r²SCAN on HSE06 geometries run on monoclinic ZrO2 (P21/c), Al on Zr's site next to Ga on Zr's site, charge -1, spin 1/2, about C1 symmetry, nucleus: Zr with 7 O at 2.05 to 2.28 Å, 3.44 Å from the atom with the most spin (remark: this charge is never the stable one; the isotropic part lacks core polarization; in a test radical the isotropic part was over 25% off the all-electron value) finished: axial ⁹¹Zr hyperfine coupling b (A∥ = a + 2b) = -0.29 MHz
hybrid DFT (HSE06) run on sinoite (N2OSi2), F replacing O paired with F replacing O, lowest-energy configuration for each charge state (remark: not checked against measurements) finished: change in formation energy at a hydrostatic volume change of -1.5% (charge 0) = -59 meV, change in formation energy at a hydrostatic volume change of +1.5% (charge 0) = 64 meV, change in formation energy at -2% biaxial strain in the (001) plane (charge 0) = -305 meV, change in formation energy at +2% biaxial strain in the (001) plane (charge 0) = 262 meV, change in formation energy at -1% strain under uniaxial stress along [100] (charge 0) = -143 meV, change in formation energy at +1% strain under uniaxial stress along [100] (charge 0) = 130 meV
dielectric-dependent range-separated hybrid r²SCAN run on Sb adsorbed on free-standing single-layer 2H-WSe2 (remark: a charge is only barely stable; such values missed their lab check) finished: transition level above valence band (0/-1) = 2.48 eV, transition level below conduction band (0/-1) = 0.10 eV, transition level relative to the vacuum level (0/-1) = -3.29 eV
LAK on r²SCAN geometries run on a-InGaZnO (In:Ga:Zn = 1:1:2), Zn atom (bonded to 4 O at 1.90 to 2.28 Å), pristine, quenched model 8 (remark: such values missed their lab check; a learned potential made the glass) finished: quadrupole coupling C_Q of ⁶⁷Zn = 36.4 MHz
rev-vdW-DF2 run on CH3CH(CH3)OH(ads) → CH3CH(CH3)O(ads) + H(ads) on Me-amd-precovered (2.5 nm⁻²) Rh(111), 1.57 nm² cell, Me-amd: N,N'-dimethylacetamidinate (remark: this method missed its lab check on clean surfaces' barriers; any barrier to entering the layer is left out) finished: energy of the transition state relative to the gas-phase reactant = -0.13 eV
optB88-vdW//rev-vdW-DF2 run on reaction Ru(PF3)5(g) + 15/2 CH3OH(g) → Ru(s) + 15/2 CO(g) + 5 PH3(g) + 15 HF(g) (remark: this method missed its lab check, putting depositions too far uphill) finished: reaction free energy with each gas at 1 bar (400 °C) = -0.06 eV
r²SCAN with a full core hole run on a-InGaO (In:Ga = 2:1), O atom (of a hydroxyl; neighbours Ga at 1.86 Å (which has 5 O), In at 2.16 Å (5 O); H at 1.026 Å; 1.03 Å from the defect) at interstitial H (charge +1; as a hydroxyl; nearest metals In at 2.3 Å, Ga at 2.4 Å, Ga at 2.7 Å, In at 3.0 Å and In at 3.2 Å) (remark: such values missed their lab check; a learned potential made the glass) finished: shift of the onset of the O K-edge absorption (relative to the same atom without the defect) = 1.82 eV, shift of the centroid of the O K-edge absorption (relative to the same atom without the defect) = 1.14 eV
r²SCAN+rVV10 run on α-cristobalite SiO2(101) surface with 4.9 single silanol groups per nm², band of the bend of OH bonded to Si (the highest in wavenumber of 3 such; one mode per cell) at the reacting site before the step Mg-O-H* + HfCl4 → Mg-O-HfCl3* + HCl (earlier: MgCp2 binds at O-H and loses Cp as CpH, then H2O replaces the grafted group's Cp with OH, releasing CpH), supercell cross-section 1.6 nm² (remark: not checked against measurements; other bonds also changed, which the equation doesn't show) finished: infrared intensity (per cell, field normal to the surface) = 30 km/mol
ωB97M-V//ωB97X-D3(BJ) run on gas-phase protolysis Nb((CH3)3CN)(N(CH3)2)3 + (CH3)3CNH2 → Nb((CH3)3CNH)((CH3)3CN)(N(CH3)2)2 + HN(CH3)2 finished: Eckart tunneling factor at the highest transition state (100 °C) = 2.9, Eckart tunneling factor at the highest transition state (200 °C) = 2, Eckart tunneling factor at the highest transition state (300 °C) = 1.7, Eckart tunneling factor at the highest transition state (400 °C) = 1.5
ωB97X-D3(BJ) run on reactant complex (RC) for the ligand-exchange reaction Mo(CH3)Cl4 + Al(CH3)3 → Mo(CH3)2Cl3 + Al(CH3)2Cl in the gas phase, total electron spin 1/2 finished: Mo-Cl distance (bond that the reaction breaks) = 2.34 Å, Mo-Cl Mayer bond order (bond that the reaction breaks) = 0.94, Al-C distance (bond that the reaction breaks) = 1.97 Å, Al-C Mayer bond order (bond that the reaction breaks) = 1.04, Mo-C distance (bond that the reaction forms) = 3.94 Å, Mo-C Mayer bond order (bond that the reaction forms) = 0.00
DFT (r2SCAN) run on α-Al2O3, Hf replacing Al paired with Hf replacing Al, lowest-energy configuration for each charge state (remark: the supercell may bias an open shell's anisotropy; not checked against measurements) finished: lowest principal value of the elastic dipole (positive if it expands the crystal) (charge -1, Fermi level at the valence band top) = 29.3 eV, middle principal value of the elastic dipole (positive if it expands the crystal) (charge -1, Fermi level at the valence band top) = 39.8 eV, highest principal value of the elastic dipole (positive if it expands the crystal) (charge -1, Fermi level at the valence band top) = 52.1 eV
DD-PBE0 on HSE06 geometries run on AlN, Be replacing Al paired with Zr replacing Al, charge +1, spin 1/2, about C1 symmetry, nucleus: Al with 4 N at 1.87 to 1.89 Å, 1.88 Å from the atom with the most spin finished: quadrupole coupling eQVzz/h of ²⁷Al = -3.58 MHz, net spin on the atom (in its Voronoi cell) = -0.001 electrons
DFT-PBEsol run on 6-atom Mn nucleus on a Ti(0001) substrate, most favorable adsorption geometry found, cluster unreacted with the surface (remark: the same calculation in r2SCAN+rVV10 missed its lab check; includes a change of the slab's own moment; rests on an intact structure that is metastable against reacting with the surface; the program warned about an electronic state; the slab's magnetism may be an artefact; its magnetic state differs between methods) finished: energy to split into adsorbed clusters of 4 and 2 atoms = 0.69 eV, energy to split into adsorbed clusters of 3 and 3 atoms = 0.32 eV
DFT-PBEsol run on polar orthorhombic (Pca21) HfO2 with Tm on 12.5% of the cation sites and compensating vacancies on 3.12% of the O sites, σ = 0, Hf28Tm4O62 SQS (one configuration), homogeneous P reversal through P4_2/nmc (remark: not checked against measurements) finished: switching barrier = 36.5 meV per formula unit, energy of the reversed state relative to the start, with the dopants left in place = 31.0 meV per formula unit, spontaneous polarization (half the charge switched along c) = 39.0 μC/cm²
G0W0@ωB97X-D3(BJ)//ωB97X-D3(BJ) run on gaseous InH2(NEtMe), name: (ethylmethylamido)dihydridoindium (remark: not checked against measurements) finished: binding energy of occupied level 2 (counted from the highest, with levels of like energy grouped) = 10.6 eV, binding energy of occupied level 3 (counted from the highest, with levels of like energy grouped) = 10.7 eV, binding energy of occupied level 4 (counted from the highest, with levels of like energy grouped) = 12.4 eV, binding energy of occupied level 5 (counted from the highest, with levels of like energy grouped) = 12.6 eV, binding energy of occupied level 6 (counted from the highest, with levels of like energy grouped) = 13.4 eV, binding energy of occupied level 7 (counted from the highest, with levels of like energy grouped) = 13.6 eV
rev-vdW-DF2 run on reaction SiH3Cl* → SiH2Cl* + H* on Si-terminated PtSi(011) (axes b < a < c) precovered with 4.4 PF3 per nm², cell cross-section 1.58 nm^2 (remark: this method missed its lab check on clean surfaces' barriers; the layer rearranges into a lower form than its reference; the layer has a lower arrangement that the search missed; counts from the reactant's rearranged layer; the search may have missed a lower arrangement of the layer) finished: activation barrier from the adsorbed reactant = 0.12 eV
PBEsol ΔSCF on r²SCAN+rVV10 geometries run on bare (0001)-oriented cobalt surface, surface Co atom (bonded to 9 Co, and to S of the adsorbate; 0.1 Å above the adsorbate-free surface's top heavy atom; one of 2 alike) beside intact adsorbed BuSH, areal coverage of 1.19 per square nanometer (remark: its lab check passed, but had no case like this; its calibration, in a metal, may not carry over; at best metastable, as a reacted form is lower; about the mean of a spin-split line) finished: core-level Co 2p3/2 binding energy (from the Fermi level, calibrated to one measured line) = 778.21 eV
r²SCAN+rVV10//rev-vdW-DF2 run on adsorbed SiH2Cl on Si-terminated NiSi2(111) carrying 15.6 pre-adsorbed Ni per nm², cell cross-section 1.15 nm^2 (remark: the same calculation in rev-vdW-DF2 missed its lab check on clean surfaces) finished: formation energy (against SiH4(g), HCl(g) and H2(g)) = -3.09 eV, change in adsorption energy from the clean surface (positive if weaker) = -1.45 eV
HSE06 at r²SCAN's lattice run on bixbyite O3Y2, Al replacing Y paired with an O self-interstitial, charge state -2, C1 symmetry finished: mean distance from Al to 3 O neighbours (for the defect's Al) = 1.778 Å, bond length O-Al (the shortest at the defect) = 1.745 Å
r²SCAN+rVV10//rev-vdW-DF2 run on reaction Cu(hfac)(cod)* → Cu(CF3C(O)CC(CF3)O)(cod)* + H* on Al-terminated θ-CuAl2(001) precovered with 13.7 H per nm², 1.83 nm² cell, cod: 1,5-cyclooctadiene, hfac: hexafluoroacetylacetonate (remark: the same calculation in rev-vdW-DF2 missed its lab check on clean surfaces' barriers; the surface itself rearranges; the layer rearranges into a higher form than its reference, and a lower one may exist; may include a further rebuilding of the surface; the clean surface was searched harder than the layer; it binds differently on the clean surface) finished: energy of the transition state less that on the clean surface, both relative to the gas = 1.22 eV
r²SCAN+rVV10 run on OH-covered monoclinic HfO2(-111) (2.3 terminal OH nm⁻², 2.3 bridging OH nm⁻²), gain peak (mostly the symmetric C-H stretch of CH3 bonded to In; the lower in wavenumber of 2 such) in the infrared difference spectrum (after less before, reacting groups only, field normal to the surface, 20 cm-1 line width) of the step O-H* + InMe3 → O-InMe2* + CH4, supercell cross-section 1.3 nm² (remark: not checked against measurements; noisy force constants; the product may have lower forms) finished: infrared intensity gained (per cell, as that of one line of the same height) = 2.1 km/mol
DD-PBE0 on HSE06 geometries run on beta-CSi, Si self-interstitial, 3C polytype, charge +3, spin 1/2, about C3v symmetry, nucleus: Si with 4 C at 1.81 to 2.00 Å and 1 Si at 2.38 Å, 2.38 Å from the atom with the most spin, mean of 3 alike (remark: the cell is far too small for this state) finished: net spin on the atom (in its Voronoi cell) = 0.015 electrons
TASK on r²SCAN geometries run on AlSb (space group F-43m) doped with C to 1.1×10²¹ cm⁻³ (6.25% substitution of Al), periodic doping, neutral charge state, lattice vectors held at pristine r2SCAN+rVV10 values, SOC off (remark: not checked against measurements) finished: calculated change in the band gap on doping (between the host-like band edges) = -0.082 eV
RPBE//rev-vdW-DF2 run on the reaction SiH4* → SiH3* + H* on Si-terminated tetragonal MoSi2(112) precovered with 2.4 (CH3)3CN per nm², 1.65 nm² cell finished: reverse activation barrier from the separately adsorbed products = 1.84 eV, energy of the transition state relative to the gas-phase reactant = 1.62 eV
PW6B95-D3(BJ)//ωB97X-D3(BJ) run on protolytic elimination of CH4 from Ga(CH3O)(CH3)2 + CH3OH to form Ga(CH3O)2(CH3) in the gas phase (remark: the same calculation in ωB97M-V missed its lab check on activation energies) finished: activation enthalpy at 298 K (from separated reactants, singlet path) = 51.0 kJ/mol
rev-vdW-DF2 run on amorphous InGaZnO4 surface carrying 6.9 × 10¹⁴ OH/cm², band of the O-H stretch of OH bonded to Ga and In (one mode per cell) at the reacting site before the step O-HfCl3* + H2O → O-HfCl2(OH)* + HCl (earlier: HfCl4 binds at O-H and loses Cl as HCl), supercell cross-section 1.2 nm² (remark: one small patch, and a learned potential made the glass; other bonds also changed, which the equation doesn't show) finished: mean length of the stretching bonds = 0.976 Å
hybrid DFT (HSE06) run on beta-Ga2O3 (C2/m), Ti on Ga's site next to a vacancy of Ga, charge +1, spin 1/2, on the Ga site with 4 O at a mean 1.84 Å and the Ga site with 4 O at a mean 1.84 Å, about C2 symmetry, nucleus: O with 4 Ga at 1.88 to 2.09 Å, 2.79 Å from the atom with the most spin, mean of 2 alike (remark: the ground state is unsure; may be spin-contaminated) finished: isotropic ¹⁷O hyperfine coupling a = -2.90 MHz, axial ¹⁷O hyperfine coupling b (A∥ = a + 2b) = -3.80 MHz, quadrupole coupling eQVzz/h of ¹⁷O = -2.33 MHz, field-gradient asymmetry η = 0.35, net spin on the atom (in its Voronoi cell) = 0.019 electrons, net s spin on the atom (in its PAW sphere) = 0.001 electrons
rev-vdW-DF2 run on N2H4* dissociation to 2 NH2* on the Mo(321) surface covered with 12.6 NH per nm², cell cross-section 1.11 nm^2 (remark: this method missed its lab check on clean surfaces' barriers; the barrier may be too high, as the path starts above the reactants' lowest state; any barrier to entering the layer is left out) finished: energy of the transition state relative to the gas-phase reactant = -0.59 eV
PBEsol on rescaled r²SCAN geometries run on Ni2Si (Pnma), P trapped at a vacancy of Ni, the lowest of the inequivalent Ni sites, P next to 8 Ni, one Si atom moved from its own site to a site of Ni, including the vacancy's formation, P taken from PH3 with release of H2, removed Ni referred to the pure element (remark: not checked against measurements) finished: solution energy (without zero-point energy) = 1.77 eV, solution energy (with zero-point energy from r2SCAN) = 1.60 eV
hybrid DFT (HSE06) run on polar orthorhombic (Pca21) HfO2 with Sr on 3.12% of the cation sites, compensating vacancies on 1.56% of the O sites and uncompensated vacancies on 3.12% of the O sites, stress-free, one quasi-random Hf31SrO61 cell (remark: not checked against measurements) finished: mean static permittivity (at fixed strain) = 21.2, mean optical permittivity = 4.66, static permittivity along the long axis a (at fixed strain) = 18.9, static permittivity along b (at fixed strain) = 22.3, static permittivity along the polar axis c (at fixed strain) = 22.6
r²SCAN+rVV10 run on single S adatom on the Al(110) surface (remark: not checked against measurements) finished: adsorption energy from the free atom (negative if bound) = -5.112 eV
RPBE on rescaled r²SCAN geometries run on Ta (Im-3m), B trapped at a vacancy, vacancies in thermal equilibrium, B2H6 and H2 partial pressures of 1 bar each, neglecting compound formation (remark: not checked against measurements) finished: log10 of the solubility in B atoms per host atom (100 °C) = -16.7, log10 of the solubility in B atoms per host atom (400 °C) = -6.1